With DFT-r2SCAN, we obtain for Li2BaSiO4 (lithium barium orthosilicate) in P63cm, #185 a highest longitudinal-optic (LO) polar mode frequency of 988 cm⁻¹.